We ran one-shot HSE06 on r2SCAN+rVV10 orbitals and geometries on a substrate-free ZrO$_2$ film with a thickness of 4 cation layers, cut parallel to the (111) plane of the polar Pca21 crystal (1 O²⁻ relocated to the positive face from the negative face for every 92 Å², 1 by 2 surface cell, polar direction parallel to c) (remark: not checked against measurements) and found that its surface energy (mean of both faces) is 1.19 J/m2, its energy relative to the bulk monoclinic (P21/c) phase is 487.4 meV per cation, its energy of the crystal that it was cut from relative to the bulk monoclinic (P21/c) phase is 62.4 meV per cation, its energy change from the bare film (per pair of charges put on the faces, negative if favorable) is -0.326 eV and its change in ionisation energy from the bare film (from the bulk band edge, mean of both faces) is -0.17 eV.
We ran r2SCAN+rVV10 on a substrate-free HfO$_2$ film with a thickness of 6 cation layers, cut parallel to the (100) plane of the polar Pca21 crystal (polar c axis, coverage of 2 HF per 25 Å² on each face) (remark: not checked against measurements) and found that its surface energy (mean of both faces, relative to the crystal and free HF at 0 K) is -0.85 J/m2, its energy relative to the bulk monoclinic (P21/c) phase and free HF at 0 K is -177.5 meV per cation, its energy of the crystal that it was cut from relative to the bulk monoclinic (P21/c) phase is 44.8 meV per cation and its energy change from the bare film (per HF taken up, negative if favorable) is -2.233 eV.
We ran LDA on r2SCAN+rVV10 geometries on a freestanding (100)-oriented antipolar Pbca Hf$_{0.5}$Zr$_{0.5}$O$_2$ thin film with a thickness of 6 cation layers (hkl relative to a 10.0 Å × 5.2 Å × 5.1 Å cell, alternating Hf and Zr cation planes, each surface covered with 3 H$_2$O per 27 Å² cell) (remark: the same calculation in r2SCAN+rVV10 missed its lab check) and found that its surface energy (mean of both faces, relative to the crystal and free H2O at 0 K) is -1.02 J/m2 and its energy change from the bare film (per H2O taken up, negative if favorable) is -1.693 eV.
When free-standing Al$_2$O$_3$(100) (θ parent phase, C2/m, thickness of 6 cation layers) (2×1 slab supercell, top and bottom each binding 1 H$_2$O per 33 Å² cell, (hkl) in the 11.8 × 2.9 × 5.6 Å setting) is calculated with one-shot HSE06 on r2SCAN+rVV10 orbitals and geometries (remark: the same calculation in r2SCAN+rVV10 missed its lab check), the surface energy (mean of both faces, relative to the crystal and free H2O at 0 K) is 0.41 J/m2 and the energy change from the bare film (per H2O taken up, negative if favorable) is -0.541 eV.
We ran one-shot HSE06 on r2SCAN+rVV10 orbitals and geometries on a free-standing brookite TiO$_2$(100) slab with 6 cation layers (indices referred to a 9.2 × 5.4 × 5.1 Å cell, in-plane lattice parameters optimized, as-cut areas used, clean surfaces) (remark: not checked against measurements) and found that its surface energy (mean of both faces) is 0.91 J/m2.
We ran rev-vdW-DF2 on the (012) Rh$_2$Si surface (No. 62) (outer planes as cut: Si/Rh/Rh/Rh2 at depths of 0.0/0.2/0.3/0.9 Å, axes: 5.5 × 3.9 × 7.4 Å) (remark: not checked against measurements) and found that its surface energy is 2.37 J/m2.